DFT results

crystal; method; remark; result
Ga0.625Al0.375Sb–GaSb heterointerface, strained to GaSb (110); HSE06 + SOC; -; "electron barrier from the first layer into the second -0.298 eV; hole barrier from the first layer into the second -0.156 eV; calculated first layer's gap 1.05 eV; calculated second layer's gap 0.593 eV"
Ga0.4375In0.5625P–InP heterointerface, strained to InP (110); HSE06 + SOC; -; "electron barrier from the first layer into the second 0.0351 eV; hole barrier from the first layer into the second 0.152 eV; calculated first layer's gap 1.20 eV; calculated second layer's gap 1.38 eV"
Ga0.875In0.125As–Ga0.25Al0.75As heterointerface, strained to AlAs0.9375P0.0625 (001); HSE06 + SOC; -; "electron barrier from the first layer into the second 0.393 eV; hole barrier from the first layer into the second 0.483 eV; calculated first layer's gap 1.09 eV; calculated second layer's gap 1.96 eV"
Ga0.4375Al0.5625Sb–In0.0625Ga0.9375As0.3125Sb0.6875 heterointerface, strained to GaSb (001); HSE06 + SOC; -; "electron barrier from the first layer into the second -0.734 eV; hole barrier from the first layer into the second -0.198 eV; calculated first layer's gap 1.23 eV; calculated second layer's gap 0.301 eV"
Al0.25Ga0.75As0.4375Sb0.5625–AlSb0.875As0.125 heterointerface, strained to InAs (001); HSE06 + SOC; -; "electron barrier from the first layer into the second 0.553 eV; hole barrier from the first layer into the second 0.280 eV; calculated first layer's gap 0.664 eV; calculated second layer's gap 1.50 eV"
Si0.125Ge0.875/AlP0.8125Sb0.1875 on AlAs0.5P0.5(110); HSE06 + SOC; this method failed a lab check: barrier for electrons; electron barrier from the first layer into the second -0.318 eV
Ga0.5In0.5Sb–In0.0625Al0.4375Ga0.5As0.25Sb0.75 heterointerface, strained to In0.25Al0.75Sb (001); HSE06 + SOC; -; "electron barrier from the first layer into the second 0.184 eV; hole barrier from the first layer into the second 0.187 eV; calculated first layer's gap 0.271 eV; calculated second layer's gap 0.642 eV"
Ga0.125Al0.875P–Al0.8125In0.1875P heterointerface, strained to AlP0.9375Sb0.0625 (001); HSE06 + SOC; -; "electron barrier from the first layer into the second 0.0816 eV; hole barrier from the first layer into the second -0.0440 eV; calculated first layer's gap 2.16 eV; calculated second layer's gap 2.19 eV"
β-Ga1.75In0.25O3–β-Al0.75In0.5Ga0.75O3 heterointerface, strained to β-Al0.75In0.5Ga0.75O3 (010); a dielectric-dependent hybrid + SOC; -; "electron barrier from the first layer into the second 0.238 eV; calculated first layer's gap 4.74 eV; calculated second layer's gap 4.95 eV"
GaAs/AlAs0.9375Sb0.0625 on AlAs0.875P0.125(001); HSE06 + SOC; -; "electron barrier from the first layer into the second 0.0254 eV; hole barrier from the first layer into the second 0.420 eV; calculated first layer's gap 1.31 eV; calculated second layer's gap 1.76 eV"
Zn0.1875Mg0.8125Se0.9375Te0.0625–Cd0.5Zn0.5Se heterointerface, strained to InP (001); HSE06 + SOC; -; "electron barrier from the first layer into the second -0.795 eV; hole barrier from the first layer into the second -0.412 eV; calculated first layer's gap 2.96 eV; calculated second layer's gap 1.75 eV"
AlSb0.375As0.625–Al0.4375In0.5625As heterointerface, strained to InP (001); HSE06 + SOC; -; "electron barrier from the first layer into the second -0.386 eV; hole barrier from the first layer into the second 0.157 eV; calculated first layer's gap 1.52 eV; calculated second layer's gap 1.29 eV"
InP–In0.875Al0.125As0.3125P0.6875 heterointerface, strained to InP (001); HSE06 + SOC; -; "electron barrier from the first layer into the second 0.0215 eV; hole barrier from the first layer into the second -0.118 eV; calculated first layer's gap 1.38 eV; calculated second layer's gap 1.29 eV"
InP–In0.8125Ga0.1875P0.8125Sb0.1875 heterointerface, strained to In0.8125Ga0.1875P0.8125Sb0.1875 (110); HSE06 + SOC; -; "electron barrier from the first layer into the second 0.0114 eV; hole barrier from the first layer into the second -0.352 eV; calculated first layer's gap 1.30 eV; calculated second layer's gap 0.960 eV"
Al0.8125In0.1875N–GaN heterointerface, strained to Al0.8125In0.1875N (0001); HSE06 + SOC; -; "electron barrier from the first layer into the second -0.315 eV; calculated first layer's gap 3.67 eV; calculated second layer's gap 3.22 eV"
Ga0.1875Al0.8125As–Ga0.875Al0.125As heterointerface, strained to GaAs (001); HSE06 + SOC; -; "electron barrier from the first layer into the second -0.126 eV; hole barrier from the first layer into the second -0.402 eV; calculated first layer's gap 1.97 eV; calculated second layer's gap 1.44 eV"